First-principles data

antiferrodistortive SrTiO₃, substitutional Tc on the Ti site (TcTi), charge 0, spin 3/2, about C1 symmetry, nucleus: O with 1 Ti at 1.92 Å, 1 Tc at 1.99 Å and 3 Sr at 2.71 to 2.78 Å, 1.99 Å from the atom with the most spin, mean of 2 alike; DD-PBE0 on HSE06 geometries (remark: some of the distortion may be the host's own); isotropic ¹⁷O hyperfine coupling a 0.63 MHz; axial ¹⁷O hyperfine coupling b (A∥ = a + 2b) 2.05 MHz; quadrupole coupling eQVzz/h of ¹⁷O -2.56 MHz; net spin on the atom (in its Voronoi cell) 0.087 electrons
aq. HO₂⁻ oxidation of Ge(SiH₃)(OH)₂-SiH₃ (Ge-Si bond, cluster model for SiGe), additional explicit waters: none, etchant: 1 mol/L, oxidation mechanism: stepwise; ωB97M-V/SMD//B3LYP-D4 (remark: this method missed its lab check; with so few waters the separated reactants lie too high, so the etchant seems too reactive); Gibbs energy of the first transition state relative to the separated reactants (Si-O forms, 25 °C) 1.5 kJ/mol
the reaction HCOOH* → HCOO* + H* on Mo(110) precovered with 2.9 (CH3)3CN per nm², 1.75 nm² cell; RPBE//rev-vdW-DF2 (remark: the clean surface's cell may differ in width); energy of the transition state less that on the clean surface, both relative to the gas 0.61 eV
amorphous Ga-Zn oxide (Ga:Zn = 2:1), O atom (bonded to 3 Ga; 2.63 Å from the defect) at an O vacancy holding one H (charge -1; as H on metal; the missing O was bonded to 2 Ga and 2 Zn; nearest metals Ga at 1.8 Å, Zn at 2.1 Å, Zn at 2.1 Å, Ga at 2.4 Å and Ga at 3.3 Å); HSE06 on r2SCAN geometries (remark: such values missed their lab check; a learned potential made the glass; metals trap two of the electrons; includes a lasting rearrangement of the glass); quadrupole coupling C_Q of ¹⁷O 6.25 MHz
adsorbate-free W(110), band of the bend of CH bonded to two C and W (mixed with the C-C stretch of CH bonded to two C and W; the 4th highest in wavenumber of 7 such; 2 modes per cell) at the reacting site after the step aniline → NHPh* + H* (aniline dissociates at a bond to H), cell covering 1.1 square nanometres; PBEsol (remark: such values missed their lab check in r2SCAN+rVV10; the product may have lower forms); harmonic wavenumber (intensity-weighted mean) 932 cm-1
BN (boron nitride) (space group F4̄3m), Cu incorporated on the B sublattice, charge 0, spin 1, about C2v symmetry, nucleus: N with 4 B at 1.54 to 1.57 Å, 3.93 Å from the atom with the most spin, mean of 4 alike; r2SCAN on HSE06 geometries (remark: in a test radical the isotropic part was over 25% off the all-electron value); isotropic ¹⁴N hyperfine coupling a 1.86 MHz; axial ¹⁴N hyperfine coupling b (A∥ = a + 2b) 0.58 MHz
amorphous SiO2 with 4.1 OH per nm², band of the antisymmetric C-H stretch of CH2 bonded to C and N (2 modes per cell) at the reacting site after the step O-H* + SiMe3(NEt2) → O-SiMe2(NEt2)* + CH4, 1.5 nm² cell; PBEsol (remark: one small patch, and a learned potential made the glass; the product may have lower forms); mean length of the stretching bonds 1.106 Å
protolytic cleavage of a ligand from MoCl₅ by CH₃C(O)OH yielding Mo(CH₃C(O)O)Cl₄ and HCl in the gas phase; collision-limit rate theory on r2SCAN-D4//ωB97X-D3(BJ) (ωB97X-V for some structures) (remark: the same calculation in ωB97M-V missed its lab check on rates; no saddle was found, and the real rate may be far lower); log10 of an upper bound on the rate constant in cm³ molecule⁻¹ s⁻¹ (100 °C, high-pressure limit) -9.5; log10 of an upper bound on the rate constant in cm³ molecule⁻¹ s⁻¹ (200 °C, high-pressure limit) -9.5; log10 of an upper bound on the rate constant in cm³ molecule⁻¹ s⁻¹ (300 °C, high-pressure limit) -9.4; log10 of an upper bound on the rate constant in cm³ molecule⁻¹ s⁻¹ (400 °C, high-pressure limit) -9.4
amorphous oxide with a metal composition of In:Ga:Zn = 2:1:2, Zn atom (neighbours O at 1.98, 2.02 and 2.07 Å; H at 1.67 Å; nearest metal Zn at 2.66 Å; 1.67 Å from the defect) at interstitial H (charge -1; as H on metal; nearest metals Zn at 1.7 Å, Zn at 1.7 Å, In at 3.2 Å, In at 3.2 Å and Zn at 3.5 Å); HSE06 on r2SCAN geometries (remark: such values missed their lab check; a learned potential made the glass; usually not the lowest form at this charge); quadrupole coupling C_Q of ⁶⁷Zn -13.2 MHz; field-gradient asymmetry η 0.62
cubic In₂O₃, substitutional Ru on the In site (RuIn), charge +1, spin 1, on the In site with 6 O at a mean 2.18 Å, about Ci symmetry, nucleus: O with 1 Ru at 2.05 Å and 3 In at 2.19 to 2.25 Å, 2.05 Å from the atom with the most spin, mean of 2 alike; r2SCAN on HSE06 geometries (remark: in a test radical the isotropic part was over 25% off the all-electron value); isotropic ¹⁷O hyperfine coupling a -1.69 MHz; axial ¹⁷O hyperfine coupling b (A∥ = a + 2b) -2.70 MHz
free-standing (211) slab of antipolar orthorhombic (Pbca) HfO₂ with 5 cation layers, orientation given for a 10.0 × 5.2 × 5.0 Å bulk cell, each surface with 4 NH in place of 4 O per 89 Å²; one-shot HSE06 on r2SCAN+rVV10 orbitals and geometries (remark: not checked against measurements); surface energy (mean of both faces, relative to the crystal and free NH3 and H2O at 0 K) 1.94 J/m2; energy relative to the bulk monoclinic (P21/c) phase and free NH3 and H2O at 0 K 598.3 meV per cation; energy of the crystal that it was cut from relative to the bulk monoclinic (P21/c) phase 56.9 meV per cation; energy change from the bare film (per O replaced by NH, taking up NH3 and giving off H2O, negative if favorable) 0.978 eV
bare rutile TiO2(110), surface Ti atom (bonded to 5 O, and to C of the adsorbate; 0.9 Å below the adsorbate-free surface's top heavy atom) beside the adsorbed product of the step InMe3 → InMe2* + Me*, coverage 0.87 per nm²; HSE06 ΔSCF on r2SCAN+rVV10 geometries (remark: its lab check passed, but had no case like this; its calibration, in a metal, may not carry over; the product may have lower forms; less sure, as electrons probably drifted into a level that the hole pulls down; less sure for a transition metal in a compound); core-level Ti 2p3/2 binding energy (from the vacuum level of the adsorbate-free surface, calibrated to one measured line) 463.50 eV